With DFT-PBEsol, we obtain for cesium graphite [No. 191] a density of electronic states g(E) within roughly 0.2 eV on either side of the Fermi level of 0.218 states/eV per atom.
With SevenNet-l3i5 (machine-learned potential), we obtain for ScTlSSe [No. 187] a mean atomic volume of 25.1 Å3/atom.
Calculations on InGaPSb [R3m] (+2.4% uniaxial strain along [0001]) with DFT-r2SCAN yield a density of electronic states g(E) within roughly 0.2 eV on either side of the Fermi level of 0.065 states/eV per atom, a strain-induced change in total energy of 5.095 meV atom⁻¹ and a uniaxial stress σ (positive in tension) of 2.461 GPa.
With DFT-HSE06, we obtain for CaIn2PbIBr5 [P1] a B0 of 16 GPa.
Calculations on ordered Sn0.125Ge0.125Si0.75 [No. 111] (+1.2% biaxial strain in the (001) plane) with DFT-PBEsol yield a lowest zone-center optical phonon frequency (negative if imaginary) of 76.97 cm^-1.
Calculations on Sn2TeSe4S2 [No. 5] with PBEsol+D3(BJ) yield a mean atomic volume of 23.4 Å3/atom.
Calculations on ordered Ru2Ge0.5Si0.5 [No. 123] with MACE-MPA-0 (machine-learned potential) yield a formation energy from the elements of 0.06 eV/atom.
With rVV10, we obtain for LuScSe2BrCl [No. 25] (remark: without LO-TO splitting) a top zone-centre optical mode of 279 cm^-1.